Calculated properties

ordered Ba₀.₅Sr₀.₅ZrO₃ (Imm2, orthorhombic)
functional: DFT-PBEsol
density: 5.896 g/cm³
mean distance to the nearest neighbour: 2.190 Å
lattice constant a: 5.858 Å
lattice constant b: 8.238 Å
lattice constant c: 5.875 Å
mean distance from Sr to its 5 nearest neighbours: 2.623 Å